Simulation summary

amorphous Ga-Zn oxide (Ga:Zn = 1:2), O atom (bonded to 1 Ga and 3 Zn at 1.91 to 2.09 Å), defect-free, quenched sample 3; LAK on r2SCAN geometries (remark: such values missed their lab check; a learned potential made the glass); C_Q(¹⁷O): -3.74 MHz
amorphous phase of In-Ga-Zn-O with 1:4:1 cation stoichiometry, O atom (bonded to 2 In and 1 Ga; 3.91 Å from the defect) at an O vacancy (charge 0; the missing O was bonded to 3 In and 1 Ga; nearest metals Ga at 1.6 Å, In at 1.8 Å, In at 2.6 Å, In at 2.7 Å and Ga at 3.2 Å); DFT-r2SCAN (remark: such values missed their lab check; a learned potential made the glass); C_Q(¹⁷O): 3.73 MHz; asymmetry parameter of the nuclear quadrupole interaction: 0.32
amorphous phase of In-Ga-Zn-O with 2:1:1 cation stoichiometry, O atom (bonded to 2 In, 1 Ga and 1 Zn; 2.62 Å from the defect) at an O vacancy with one H 2.2 Å away (charge -1; as H on metal; the missing O was bonded to 1 In and 2 Ga; the metals nearest to the vacant site are Ga at 1.0 Å, Ga at 1.8 Å, In at 2.7 Å, In at 3.0 Å and Zn at 3.4 Å); HSE06 on r2SCAN geometries (remark: such values missed their lab check; a learned potential made the glass; metals trap two of the electrons, and in HSE06 such forms are almost never as stable as charge +1; the sign means little, as η is near 1); C_Q(¹⁷O): 2.66 MHz
amorphous phase of In-Ga-Zn-O with 5:1:6 cation stoichiometry, O atom (bonded to 2 In and 1 Zn; 3.56 Å from the defect) at interstitial H (charge +1; as a hydroxyl; nearest metals Ga at 2.4 Å, In at 2.6 Å, Zn at 2.9 Å, In at 3.1 Å and In at 3.2 Å); LAK on r2SCAN geometries (remark: such values missed their lab check; a learned potential made the glass); C_Q(¹⁷O): 4.37 MHz